DFT results

Task: estimate the TASK result for N on C's site with added H near the interface of nitrided SiO2 on the polar faces of 4H-SiC (1.4 Å into 4H-SiC from interface 1, Si face (0001) of 4H-SiC against nitrided SiO₂) (remark: one site in one model; a metastable level in HSE06; its depth differs with its charge; the same calculation in HSE06 missed its lab check).
Answer: defect level (+2/+1) above EV of 4H-SiC 2.66 eV and defect level (+1/0) above EV of 4H-SiC 0.92 eV